Relaxed structures from a DFT study of Ti on Si's site next to a vacancy of Si in SiC (P63mc)

They can include metastable forms and reference structures, such as a clean host or a free molecule. Learned potentials proposed many of the starting structures, and made any amorphous part.

A periodic cell (C80Si78Ti, charge -2, net moment 2 μB), relaxed in HSE06:
159
Lattice="-6.1558 10.6622 0 7.6948 -2.6655 -10.0772 -12.3116 -5.3311 0" pbc="T T T"
Si -6.153 -5.318 -10.075
Si -3.088 -5.331 -10.075
Si -4.615 -2.664 -10.076
Si -1.534 -2.669 -10.076
Si -6.157 -0.015 -10.075
Si -0.001 -0.001 -10.075
Si 4.615 2.66 -10.076
C -6.157 -5.327 -8.185
C -3.085 -5.337 -8.187
C -7.693 -2.668 -8.186
C -4.614 -2.667 -8.19
C -1.537 -2.666 -8.188
C 4.62 -2.66 -8.19
C 1.537 -2.639 -8.17
C -9.23 -0.004 -8.186
C -6.154 -0.007 -8.186
C -3.077 -0.001 -8.188
C 0.002 0.005 -8.183
C 3.077 0.002 -8.189
C -10.772 2.663 -8.188
C -7.699 2.66 -8.189
C -4.619 2.661 -8.195
C -1.539 2.665 -8.193
C 1.537 2.667 -8.192
C -6.182 5.318 -8.172
C -3.076 5.331 -8.159
C 0.004 5.332 -8.192
Si -4.619 -6.221 -7.554
Si -3.073 -3.558 -7.552
Si 0.007 -3.56 -7.563
Si -7.692 -0.891 -7.552
Si -1.536 -0.89 -7.557
Si 4.614 -0.889 -7.558
Si -9.233 1.773 -7.556
Si -6.153 1.778 -7.562
Si -3.079 1.781 -7.563
Si -0.005 1.78 -7.558
Si 3.075 1.775 -7.561
Si 1.537 4.443 -7.559
Si -4.614 4.454 -7.576
Si -1.554 4.452 -7.573
Si -3.087 7.099 -7.575
Si -0.004 7.107 -7.562
Si -6.148 -3.552 -7.545
Si -4.612 -0.895 -7.547
Si 1.538 -0.885 -7.546
Si -7.699 4.437 -7.548
C -7.697 -6.22 -5.665
C -9.237 -3.557 -5.674
C -6.145 -3.554 -5.657
C -3.072 -3.559 -5.674
C -10.768 -0.89 -5.661
C -7.691 -0.892 -5.663
C -4.609 -0.897 -5.659
C -1.536 -0.889 -5.663
C 1.54 -0.882 -5.651
C -12.31 1.775 -5.663
C -9.233 1.771 -5.66
C -6.154 1.777 -5.676
C -3.076 1.78 -5.669
C 0.001 1.778 -5.661
C -10.774 4.439 -5.662
C -7.699 4.431 -5.657
C -4.619 4.437 -5.664
C -1.53 4.44 -5.663
C -6.149 7.104 -5.665
C -3.074 7.113 -5.664
Si -3.077 5.33 -5.053
Si -9.232 -5.329 -5.032
Si -6.158 -5.329 -5.037
Si -10.769 -2.668 -5.035
Si -7.68 -2.667 -5.038
Si -4.612 -2.667 -4.961
Si -1.536 -2.674 -5.04
Si -9.226 -0.006 -5.031
Si -6.145 -0.013 -5.039
Si -3.078 0.001 -5.04
Si 0 0 -5.034
Si -10.771 2.664 -5.036
Si -7.69 2.658 -5.032
Si -4.618 2.664 -5.039
Si -1.539 2.668 -5.04
Si -9.23 5.332 -5.035
Si -6.155 5.325 -5.043
Si 0.002 5.328 -5.039
Si -4.613 7.995 -5.041
Si -1.54 7.996 -5.041
C -7.859 -2.763 -3.212
C -3.066 0.009 -3.163
C -6.151 0.18 -3.213
C -13.844 2.661 -3.151
C -1.54 2.667 -3.15
C -12.314 5.318 -3.161
C -9.221 5.306 -3.156
C -6.153 5.326 -3.151
C -3.073 5.332 -3.155
C -7.659 7.997 -3.159
C -9.233 -5.346 -3.143
C -10.785 -2.665 -3.147
C -4.512 -2.723 -3.147
C -12.309 0 -3.148
C -9.234 -0.003 -3.142
C 0.005 0 -3.145
C -10.769 2.661 -3.147
C -7.696 2.66 -3.146
C -4.606 2.671 -3.148
C -4.605 7.99 -3.15
Si -10.767 -4.444 -2.518
Si -7.677 -4.448 -2.507
Si -12.317 -1.777 -2.517
Si -9.233 -1.773 -2.499
Si -3.074 -1.779 -2.546
Si -13.85 0.887 -2.521
Si -10.769 0.887 -2.515
Si -7.693 0.875 -2.499
Si -4.604 0.874 -2.511
Si -1.538 0.889 -2.517
Si -15.384 3.545 -2.518
Si -6.154 3.546 -2.521
Si -12.307 3.553 -2.518
Si -9.226 3.551 -2.516
Si -3.077 3.557 -2.521
Si -10.771 6.223 -2.545
Si -7.698 6.222 -2.529
Si -4.615 6.215 -2.523
Si -6.143 8.88 -2.519
C -10.789 6.067 -0.68
C -9.102 8.977 -0.68
C -10.771 -4.443 -0.623
C -12.317 -1.769 -0.623
C -9.267 -1.779 -0.615
C -13.855 0.878 -0.625
C -10.773 0.887 -0.621
C -7.705 0.908 -0.615
C -4.613 0.893 -0.619
C -1.521 0.919 -0.622
C -15.382 3.546 -0.622
C -12.326 3.523 -0.623
C -9.224 3.54 -0.62
C -6.156 3.556 -0.623
C -3.081 3.555 -0.623
C -13.854 6.211 -0.618
C -7.699 6.224 -0.63
C -4.616 6.217 -0.625
C -6.126 8.884 -0.622
C -6.28 -1.71 -0.504
Ti -10.838 8.036 -0.214
Si -12.308 -5.33 -0.003
Si -7.704 -2.652 0
Si -6.172 -0.006 0
Si -3.059 0.02 -0.009
Si -16.917 2.663 0
Si -10.77 2.663 -0.001
Si -4.62 2.661 -0.003
Si -15.386 5.329 -0.002
Si -12.319 5.306 -0.01
Si -9.244 5.321 -0.012
Si -6.163 5.333 -0.006
Si -7.684 8.012 -0.012

A periodic cell (C80Si78Ti, charge -1, net moment 3 μB), relaxed in HSE06:
159
Lattice="-6.1558 10.6622 0 7.6948 -2.6655 -10.0772 -12.3116 -5.3311 0" pbc="T T T"
Si -6.153 -5.316 -10.076
Si -6.159 -0.014 -10.076
Si 0.001 -0.002 -10.076
C -6.157 -5.326 -8.185
C -3.084 -5.334 -8.188
C -7.695 -2.666 -8.187
C -4.616 -2.665 -8.188
C -1.539 -2.665 -8.189
C 1.537 -2.652 -8.189
C 4.62 -2.66 -8.189
C -9.231 -0.002 -8.187
C -6.156 -0.004 -8.187
C -3.078 0 -8.188
C 0.001 0.004 -8.186
C 3.077 0.002 -8.19
C -10.772 2.665 -8.188
C -7.699 2.662 -8.191
C -4.619 2.661 -8.193
C -1.537 2.664 -8.191
C 1.538 2.667 -8.191
C -6.17 5.325 -8.191
C 0.006 5.332 -8.19
C -3.079 5.332 -8.148
Si -4.619 -6.22 -7.556
Si -6.154 -3.551 -7.552
Si -3.076 -3.555 -7.559
Si 0.005 -3.558 -7.569
Si -7.694 -0.89 -7.553
Si -4.615 -0.89 -7.554
Si -1.537 -0.888 -7.558
Si 1.538 -0.887 -7.555
Si 4.615 -0.887 -7.558
Si -9.234 1.775 -7.556
Si -6.156 1.777 -7.561
Si -3.079 1.78 -7.561
Si -0.001 1.779 -7.557
Si 3.075 1.776 -7.56
Si -7.697 4.44 -7.559
Si -4.619 4.448 -7.569
Si -1.544 4.447 -7.566
Si 1.54 4.443 -7.556
Si -3.084 7.107 -7.569
Si -0.001 7.109 -7.56
C -7.697 -6.218 -5.665
C -9.238 -3.556 -5.672
C -6.152 -3.552 -5.658
C -3.073 -3.557 -5.668
C -10.77 -0.889 -5.661
C -7.694 -0.89 -5.663
C -4.614 -0.891 -5.66
C -1.537 -0.888 -5.664
C 1.539 -0.886 -5.66
C -12.311 1.777 -5.663
C -9.234 1.774 -5.661
C -6.156 1.779 -5.673
C -3.078 1.78 -5.667
C 0 1.778 -5.662
C -10.774 4.441 -5.663
C -7.696 4.437 -5.665
C -4.621 4.439 -5.664
C -1.532 4.441 -5.662
C -6.151 7.105 -5.67
C -3.076 7.115 -5.664
Si -3.078 5.332 -5.052
Si -9.234 -5.33 -5.035
Si -6.159 -5.331 -5.039
Si -10.771 -2.666 -5.035
Si -7.689 -2.662 -5.036
Si -4.62 -2.662 -5.02
Si -1.532 -2.669 -5.045
Si -9.23 -0.003 -5.032
Si -6.154 -0.008 -5.038
Si -3.077 0.005 -5.042
Si 0.001 0.001 -5.037
Si -10.772 2.665 -5.037
Si -7.693 2.662 -5.036
Si -4.619 2.666 -5.039
Si -1.539 2.668 -5.04
Si -9.231 5.328 -5.042
Si -6.156 5.328 -5.043
Si 0.001 5.33 -5.039
Si -4.614 7.996 -5.043
Si -1.54 7.997 -5.041
C -7.852 -2.756 -3.203
C -4.446 -2.761 -3.171
C -3.068 0.013 -3.16
C -6.153 0.174 -3.204
C -13.848 2.661 -3.152
C -1.541 2.67 -3.151
C -12.318 5.319 -3.159
C -9.221 5.311 -3.159
C -6.154 5.328 -3.152
C -3.075 5.334 -3.156
C -7.664 7.995 -3.161
C -4.609 7.991 -3.152
C -9.237 -5.346 -3.147
C -10.787 -2.663 -3.147
C -12.312 0.002 -3.149
C -9.237 0.001 -3.145
C 0.003 0.001 -3.148
C -10.772 2.663 -3.148
C -7.698 2.667 -3.149
C -4.607 2.675 -3.149
Si -10.769 -4.441 -2.519
Si -7.688 -4.45 -2.509
Si -12.318 -1.774 -2.518
Si -9.237 -1.77 -2.506
Si -3.036 -1.752 -2.525
Si -13.851 0.887 -2.522
Si -10.772 0.888 -2.517
Si -7.699 0.881 -2.506
Si -4.607 0.884 -2.511
Si -1.534 0.896 -2.518
Si -15.387 3.546 -2.519
Si -12.313 3.547 -2.518
Si -9.228 3.547 -2.517
Si -6.155 3.549 -2.522
Si -3.077 3.56 -2.521
Si -10.775 6.178 -2.524
Si -7.694 6.22 -2.525
Si -4.616 6.216 -2.523
Si -6.139 8.884 -2.519
C -10.782 6.072 -0.669
C -9.103 8.969 -0.669
C -10.771 -4.442 -0.624
C -12.317 -1.768 -0.623
C -9.264 -1.777 -0.62
C -6.255 -1.723 -0.568
C -13.856 0.88 -0.625
C -10.774 0.888 -0.622
C -7.706 0.906 -0.62
C -4.61 0.897 -0.622
C -1.522 0.918 -0.622
C -15.383 3.547 -0.624
C -12.325 3.526 -0.623
C -9.224 3.539 -0.622
C -6.156 3.555 -0.625
C -3.079 3.557 -0.624
C -13.856 6.208 -0.622
C -7.696 6.222 -0.628
C -4.616 6.218 -0.625
C -6.126 8.885 -0.623
Ti -10.793 8.011 -0.149
Si -12.307 -5.328 -0.002
Si -10.784 -2.664 0
Si -7.712 -2.661 -0.022
Si -12.311 0.002 0
Si -9.233 -0.001 0
Si -6.167 0.007 -0.021
Si -3.058 0.027 -0.003
Si -16.916 2.663 0.001
Si -10.772 2.662 -0.001
Si -4.617 2.667 -0.003
Si -15.39 5.327 -0.003
Si -12.325 5.303 -0.004
Si -9.231 5.312 -0.004
Si -6.158 5.332 -0.004
Si -3.08 5.328 0
Si -7.67 8.006 -0.005

A periodic cell (C80Si78Ti), relaxed in HSE06:
159
Lattice="-6.1558 10.6622 0 7.6948 -2.6655 -10.0772 -12.3116 -5.3311 0" pbc="T T T"
Si -0.029 -5.332 -10.075
Si -9.22 -0.003 -10.076
Si -3.075 -0.009 -10.075
Si 0.009 -0.008 -10.075
Si 0.033 5.333 -10.074
C -6.155 -5.328 -8.188
C -3.081 -5.331 -8.188
C -7.694 -2.669 -8.188
C -4.616 -2.665 -8.19
C -1.537 -2.667 -8.189
C 1.539 -2.665 -8.191
C 4.621 -2.664 -8.192
C -9.23 -0.002 -8.187
C -6.16 -0.005 -8.19
C -3.075 -0.001 -8.19
C 0.005 -0.002 -8.187
C 3.078 -0.002 -8.191
C -10.772 2.666 -8.187
C -7.699 2.663 -8.19
C -4.624 2.658 -8.19
C -1.528 2.659 -8.188
C 1.544 2.664 -8.188
C -6.16 5.33 -8.19
C 0.008 5.331 -8.187
C -3.076 5.329 -8.146
Si -4.618 -6.219 -7.558
Si -6.154 -3.553 -7.558
Si -3.077 -3.553 -7.56
Si 0.002 -3.556 -7.56
Si -7.695 -0.892 -7.556
Si -4.616 -0.886 -7.564
Si -1.535 -0.889 -7.559
Si 1.541 -0.891 -7.556
Si 4.617 -0.888 -7.561
Si -9.235 1.776 -7.556
Si -6.162 1.773 -7.558
Si -3.076 1.778 -7.566
Si 0.008 1.773 -7.554
Si 3.08 1.773 -7.558
Si -7.696 4.441 -7.562
Si -4.619 4.439 -7.562
Si -1.533 4.44 -7.561
Si 1.544 4.441 -7.555
Si -3.076 7.108 -7.56
Si 0.002 7.109 -7.557
C -7.698 -6.22 -5.669
C -9.234 -3.557 -5.665
C -6.154 -3.55 -5.662
C -3.077 -3.55 -5.664
C -10.769 -0.889 -5.661
C -7.695 -0.89 -5.662
C -4.615 -0.879 -5.674
C -1.537 -0.889 -5.665
C 1.54 -0.889 -5.662
C -12.31 1.778 -5.662
C -9.235 1.778 -5.661
C -6.158 1.778 -5.667
C -3.076 1.782 -5.671
C 0.003 1.775 -5.661
C -10.772 4.444 -5.661
C -7.691 4.442 -5.67
C -4.62 4.439 -5.664
C -1.53 4.441 -5.663
C -6.151 7.106 -5.667
C -3.075 7.112 -5.663
Si -9.238 5.338 -5.051
Si -6.15 -5.325 -5.05
Si -7.698 -2.668 -5.042
Si -4.615 -2.665 -5.049
Si -1.532 -2.667 -5.045
Si -12.309 0 -5.039
Si -9.233 0 -5.038
Si -6.156 0.003 -5.046
Si -3.075 0.006 -5.048
Si 0.001 -0.001 -5.039
Si 3.077 -0.001 -5.037
Si -10.772 2.667 -5.036
Si -7.695 2.667 -5.04
Si -4.617 2.665 -5.043
Si -1.536 2.667 -5.042
Si 1.54 2.665 -5.039
Si -6.153 5.33 -5.039
Si -3.076 5.33 -5.049
Si -4.613 7.996 -5.04
Si -1.538 7.997 -5.038
C -10.778 -2.665 -3.15
C -7.711 -2.666 -3.158
C -4.614 -2.469 -3.197
C -12.308 0.001 -3.15
C -6.162 0.016 -3.161
C -3.068 0.022 -3.162
C -13.855 2.653 -3.15
C -7.689 2.661 -3.152
C -4.616 2.665 -3.153
C -1.537 2.671 -3.153
C -12.482 5.238 -3.203
C -9.063 5.243 -3.204
C -3.073 5.326 -3.157
C -7.676 7.997 -3.16
C -4.61 7.996 -3.151
C -9.25 -5.331 -3.149
C -9.235 0 -3.148
C -0.002 0.001 -3.149
C -10.771 2.663 -3.146
C -6.137 5.333 -3.15
Si -10.781 -4.44 -2.518
Si -7.715 -4.429 -2.507
Si -12.313 -1.774 -2.52
Si -9.244 -1.776 -2.518
Si -6.199 -1.761 -2.528
Si -3.029 -1.756 -2.529
Si -13.851 0.879 -2.521
Si -10.772 0.886 -2.517
Si -7.698 0.891 -2.518
Si -4.616 0.888 -2.525
Si -1.533 0.9 -2.519
Si -12.308 3.532 -2.505
Si -9.237 3.539 -2.505
Si -15.386 3.553 -2.52
Si -6.153 3.555 -2.521
Si -3.078 3.553 -2.523
Si -7.672 6.235 -2.508
Si -4.604 6.219 -2.521
Si -6.143 8.887 -2.518
C -6.269 -1.719 -0.666
C -9.114 8.95 -0.667
C -10.776 -4.441 -0.624
C -12.315 -1.772 -0.625
C -9.258 -1.779 -0.623
C -13.855 0.875 -0.626
C -10.773 0.885 -0.623
C -7.701 0.897 -0.624
C -4.616 0.886 -0.628
C -1.526 0.91 -0.624
C -12.325 3.515 -0.621
C -9.219 3.523 -0.622
C -15.383 3.551 -0.625
C -6.153 3.553 -0.625
C -3.08 3.551 -0.627
C -13.863 6.217 -0.62
C -7.68 6.22 -0.62
C -4.608 6.218 -0.624
C -6.128 8.885 -0.623
C -10.773 6.062 -0.538
Ti -10.769 7.988 -0.11
Si -12.31 -5.33 0
Si -13.848 -2.655 0
Si -10.786 -2.666 0
Si -12.311 -0.001 -0.002
Si -9.236 -0.002 -0.001
Si -6.168 0.015 -0.002
Si -3.059 0.022 -0.004
Si -13.859 2.646 0
Si -4.616 2.664 -0.004
Si -15.399 5.327 -0.001
Si -12.348 5.281 -0.01
Si -9.196 5.287 -0.008
Si -6.143 5.328 0
Si -3.077 5.324 0

A periodic cell (C80Si78Ti, net moment 2 μB), relaxed in HSE06:
159
Lattice="-6.1558 10.6622 0 7.6948 -2.6655 -10.0772 -12.3116 -5.3311 0" pbc="T T T"
Si -6.155 -5.317 -10.076
Si -1.547 -2.662 -10.076
Si 4.639 -2.638 -10.075
Si -0.001 0.008 -10.075
C -6.156 -5.327 -8.185
C -3.083 -5.333 -8.19
C -7.694 -2.666 -8.187
C -4.617 -2.665 -8.188
C -1.539 -2.664 -8.19
C 1.539 -2.659 -8.196
C 4.622 -2.66 -8.189
C -9.229 -0.003 -8.187
C -6.155 -0.004 -8.187
C -3.077 0 -8.188
C 0.002 0.003 -8.188
C 3.079 0.002 -8.191
C -10.771 2.665 -8.189
C -7.697 2.661 -8.192
C -4.618 2.661 -8.192
C -1.535 2.663 -8.191
C 1.539 2.666 -8.191
C -6.162 5.328 -8.198
C -3.077 5.332 -8.157
C 0.008 5.331 -8.19
Si -4.62 -6.221 -7.557
Si -6.154 -3.552 -7.554
Si -3.078 -3.555 -7.561
Si 0.002 -3.555 -7.57
Si -7.693 -0.89 -7.555
Si -4.615 -0.89 -7.556
Si -1.537 -0.887 -7.559
Si 1.54 -0.884 -7.558
Si 4.617 -0.885 -7.557
Si -9.234 1.774 -7.557
Si -6.157 1.775 -7.562
Si -3.077 1.778 -7.56
Si 0.002 1.778 -7.556
Si 3.077 1.777 -7.561
Si -7.7 4.438 -7.563
Si -4.617 4.442 -7.568
Si -1.535 4.443 -7.564
Si 1.543 4.442 -7.556
Si -3.076 7.11 -7.567
Si 0.002 7.108 -7.559
C -7.696 -6.219 -5.665
C -9.239 -3.558 -5.669
C -6.152 -3.552 -5.656
C -3.071 -3.557 -5.668
C -10.77 -0.889 -5.661
C -7.694 -0.89 -5.66
C -4.614 -0.89 -5.658
C -1.537 -0.888 -5.665
C 1.539 -0.889 -5.664
C -12.31 1.777 -5.664
C -9.233 1.775 -5.662
C -6.155 1.78 -5.672
C -3.077 1.779 -5.667
C 0 1.777 -5.663
C -10.773 4.442 -5.663
C -7.693 4.44 -5.67
C -4.619 4.44 -5.668
C -1.533 4.441 -5.665
C -6.149 7.105 -5.675
C -3.075 7.114 -5.668
Si -3.077 5.332 -5.052
Si -6.158 -5.333 -5.041
Si -7.691 -2.663 -5.047
Si -4.617 -2.663 -5.035
Si -1.529 -2.668 -5.048
Si -9.232 -0.001 -5.036
Si -6.155 -0.006 -5.048
Si -3.075 0.005 -5.043
Si 0.001 0 -5.04
Si 3.077 -0.002 -5.039
Si -10.772 2.665 -5.039
Si -7.693 2.664 -5.041
Si -4.616 2.667 -5.041
Si -1.538 2.667 -5.042
Si 1.538 2.665 -5.038
Si -9.229 5.327 -5.046
Si -6.154 5.329 -5.045
Si 0.002 5.331 -5.04
Si -4.613 7.995 -5.045
Si -1.538 7.997 -5.042
C -7.875 -2.767 -3.202
C -4.423 -2.773 -3.176
C -10.793 -2.665 -3.15
C -12.313 0.002 -3.151
C -3.067 0.012 -3.159
C -6.154 0.2 -3.204
C -13.849 2.661 -3.153
C -7.698 2.673 -3.154
C -4.607 2.679 -3.152
C -1.542 2.67 -3.153
C -12.317 5.319 -3.157
C -9.217 5.312 -3.162
C -6.152 5.329 -3.155
C -3.075 5.334 -3.158
C -7.66 7.993 -3.163
C -4.609 7.99 -3.156
C -9.241 -5.349 -3.15
C -9.239 0.002 -3.146
C 0.003 0 -3.15
C -10.773 2.664 -3.149
Si -7.694 -4.466 -2.509
Si -10.772 -4.442 -2.52
Si -12.322 -1.773 -2.52
Si -9.259 -1.765 -2.508
Si -3.019 -1.749 -2.526
Si -13.852 0.888 -2.522
Si -10.778 0.89 -2.518
Si -7.714 0.896 -2.508
Si -4.594 0.898 -2.511
Si -1.53 0.898 -2.519
Si -15.388 3.542 -2.521
Si -12.314 3.544 -2.518
Si -9.231 3.547 -2.519
Si -6.154 3.553 -2.523
Si -3.074 3.563 -2.522
Si -10.77 6.163 -2.525
Si -7.689 6.218 -2.526
Si -4.614 6.216 -2.524
Si -6.135 8.885 -2.52
C -10.774 6.081 -0.666
C -9.105 8.958 -0.666
C -10.772 -4.442 -0.625
C -12.321 -1.769 -0.625
C -9.275 -1.772 -0.623
C -13.855 0.882 -0.626
C -10.778 0.89 -0.624
C -7.715 0.913 -0.624
C -4.608 0.899 -0.623
C -1.523 0.914 -0.623
C -15.383 3.546 -0.625
C -12.323 3.531 -0.624
C -9.227 3.54 -0.624
C -6.156 3.555 -0.626
C -3.078 3.558 -0.626
C -13.857 6.206 -0.623
C -7.692 6.22 -0.629
C -4.614 6.218 -0.627
C -6.124 8.885 -0.625
C -6.281 -1.708 -0.549
Ti -10.762 7.994 -0.128
Si -12.307 -5.329 -0.002
Si -10.795 -2.666 0
Si -7.755 -2.677 -0.02
Si -12.314 0.003 -0.001
Si -6.174 0.053 -0.018
Si -16.914 2.661 0.001
Si -13.853 2.652 0.001
Si -10.773 2.663 0
Si -4.614 2.674 -0.002
Si -15.396 5.321 -0.003
Si -12.325 5.302 0.001
Si -9.221 5.307 -0.001
Si -6.153 5.331 -0.004
Si -3.079 5.33 -0.001
Si -7.658 8 -0.002

A periodic cell (C80Si78Ti, charge -2, net moment 2 μB), relaxed in HSE06:
159
Lattice="-6.1558 10.6622 0 7.6948 -2.6655 -10.0772 -12.3116 -5.3311 0" pbc="T T T"
C -6.157 -5.327 -8.187
C -3.085 -5.336 -8.189
C -7.692 -2.667 -8.189
C -4.613 -2.667 -8.192
C -1.537 -2.665 -8.191
C 4.62 -2.66 -8.192
C 1.537 -2.638 -8.172
C -9.23 -0.004 -8.188
C -6.153 -0.006 -8.188
C -3.076 -0.001 -8.19
C 0.002 0.006 -8.185
C 3.077 0.003 -8.191
C -10.772 2.664 -8.19
C -7.699 2.66 -8.192
C -4.619 2.662 -8.197
C -1.538 2.666 -8.195
C 1.538 2.668 -8.194
C -6.182 5.319 -8.174
C -3.076 5.332 -8.161
C 0.005 5.333 -8.194
Si -4.619 -6.22 -7.556
Si -3.073 -3.557 -7.555
Si 0.008 -3.559 -7.565
Si -7.691 -0.891 -7.554
Si -1.535 -0.889 -7.559
Si 4.615 -0.889 -7.56
Si -9.233 1.774 -7.558
Si -6.153 1.779 -7.564
Si -3.079 1.782 -7.565
Si -0.004 1.781 -7.56
Si 3.076 1.776 -7.563
Si -7.699 4.438 -7.55
Si 1.538 4.444 -7.561
Si -4.614 4.454 -7.578
Si -1.553 4.453 -7.575
Si -3.086 7.1 -7.577
Si -0.003 7.108 -7.564
Si -6.148 -3.552 -7.547
Si -4.611 -0.894 -7.549
Si 1.539 -0.884 -7.548
C -7.696 -6.219 -5.667
C -9.236 -3.556 -5.676
C -6.145 -3.553 -5.659
C -3.072 -3.558 -5.677
C -10.768 -0.889 -5.663
C -7.69 -0.891 -5.665
C -4.609 -0.897 -5.661
C -1.535 -0.889 -5.665
C 1.54 -0.881 -5.653
C -12.309 1.776 -5.665
C -9.232 1.772 -5.662
C -6.154 1.778 -5.678
C -3.075 1.78 -5.671
C 0.001 1.779 -5.663
C -10.773 4.44 -5.664
C -7.699 4.432 -5.659
C -4.619 4.438 -5.666
C -1.529 4.44 -5.665
C -6.149 7.105 -5.667
C -3.074 7.114 -5.666
Si -3.077 5.331 -5.055
Si -9.231 -5.328 -5.034
Si -6.158 -5.328 -5.039
Si -10.768 -2.667 -5.037
Si -7.68 -2.667 -5.04
Si -4.612 -2.666 -4.963
Si -1.535 -2.673 -5.042
Si -9.226 -0.005 -5.033
Si -6.145 -0.012 -5.041
Si -3.078 0.002 -5.042
Si 0 0.001 -5.036
Si -10.77 2.665 -5.038
Si -7.69 2.659 -5.034
Si -4.617 2.665 -5.041
Si -1.538 2.669 -5.043
Si -9.229 5.333 -5.037
Si -6.155 5.326 -5.045
Si 0.002 5.329 -5.041
Si -4.612 7.996 -5.043
Si -1.54 7.997 -5.043
C -7.859 -2.762 -3.214
C -12.309 0.001 -3.15
C -3.065 0.01 -3.165
C -6.151 0.181 -3.215
C -13.844 2.662 -3.153
C -1.539 2.668 -3.152
C -12.313 5.319 -3.163
C -9.22 5.306 -3.159
C -6.152 5.327 -3.153
C -3.073 5.333 -3.157
C -7.659 7.998 -3.161
C -4.604 7.991 -3.152
C -9.233 -5.345 -3.145
C -10.785 -2.664 -3.149
C -4.511 -2.722 -3.149
C -9.234 -0.002 -3.145
C 0.005 0.001 -3.147
C -10.769 2.661 -3.149
C -7.695 2.661 -3.148
C -4.605 2.672 -3.15
Si -10.767 -4.443 -2.52
Si -7.677 -4.447 -2.509
Si -12.316 -1.777 -2.52
Si -9.232 -1.772 -2.501
Si -3.074 -1.778 -2.549
Si -13.849 0.888 -2.523
Si -10.769 0.888 -2.517
Si -7.693 0.876 -2.501
Si -4.604 0.875 -2.513
Si -1.537 0.889 -2.519
Si -15.383 3.546 -2.52
Si -6.154 3.547 -2.523
Si -12.307 3.554 -2.52
Si -9.225 3.552 -2.519
Si -3.076 3.558 -2.523
Si -10.77 6.224 -2.547
Si -7.698 6.222 -2.531
Si -4.615 6.216 -2.525
Si -6.143 8.881 -2.522
C -10.789 6.068 -0.682
C -9.102 8.978 -0.683
C -10.771 -4.443 -0.625
C -12.317 -1.769 -0.625
C -9.266 -1.779 -0.617
C -13.855 0.878 -0.627
C -10.772 0.888 -0.623
C -7.705 0.909 -0.617
C -4.613 0.894 -0.621
C -1.52 0.92 -0.624
C -15.381 3.547 -0.624
C -12.325 3.523 -0.625
C -9.223 3.541 -0.623
C -6.156 3.556 -0.625
C -3.08 3.556 -0.625
C -13.854 6.212 -0.62
C -7.698 6.224 -0.632
C -4.615 6.218 -0.627
C -6.125 8.885 -0.625
C -6.279 -1.71 -0.506
Ti -10.837 8.037 -0.215
Si -12.308 -5.329 -0.005
Si -13.848 -2.652 0
Si -10.783 -2.665 0
Si -7.703 -2.652 -0.002
Si -12.309 0.002 -0.001
Si -9.229 -0.003 -0.001
Si -6.171 -0.005 -0.002
Si -3.059 0.02 -0.011
Si -16.917 2.664 -0.002
Si -13.851 2.651 0
Si -10.77 2.664 -0.003
Si -7.695 2.665 0.001
Si -4.619 2.662 -0.005
Si -15.386 5.33 -0.004
Si -12.318 5.307 -0.012
Si -9.244 5.322 -0.014
Si -6.162 5.334 -0.009
Si -3.08 5.327 -0.001
Si -7.684 8.013 -0.014
